| Formula | Space group | System | lab value | Theory | Remark | Result |
|---|---|---|---|---|---|---|
| Zn2CaSiAs | I4mm, #107 | - | - | PET-OMat-S (machine-learned potential) | without LO-TO splitting | maximum zone-center phonon frequency (no LO-TO splitting) 279 1/cm |
| Sn2InAg | P4/mmm, #123 | +6.75% shear strain between [100] and [001] | - | PET-OMat-S (machine-learned potential) | - | wavenumber of the lowest-lying optical phonon at the Brillouin zone centre (negative if imaginary) 26.90 1/cm |
| 8H-SiC | P63mc | -3% uniaxial strain along [1-100] | unstrained SiC (3C, F-43m): electronic permittivity = 6.52 (index squared extrapolated to zero photon energy, refractive index extrapolation); unstrained SiC (phase not stated): refractive index = 2.67 (at 589 nm) | DFT (PBEsol) | - | wavenumber of the lowest-lying optical phonon at the Brillouin zone centre (negative if imaginary) 106.7 1/cm; mean high-frequency relative permittivity 7.136; zero-frequency electronic refractive index (directional average) 2.671 |
| InZr4SiN2 | P-6m2, #187 | - | - | PET-OMat-S (machine-learned potential) | without LO-TO splitting | maximum zone-center phonon frequency (no LO-TO splitting) 499 1/cm |
| CaI2 | R-3m, #166 | - | - | PET-MAD-S 1.6+D3(BJ) (machine-learned potential) | - | volume per atom 40.1 Å³ per atom |
| PdBa3As4 | Immm, #71 | - | - | SCAN | doubtful: it includes the strain energy of another functional's geometry | E_f -1.06 eV/atom |
| Sr4Te3S | Pm-3m, #221 | - | - | DFT-LDA | - | electron effective mass 0.36 m_0 |
| InYCO | R-3m, #166 | - | - | optB86b-vdW | - | calculated minimum direct band gap 0.465 eV |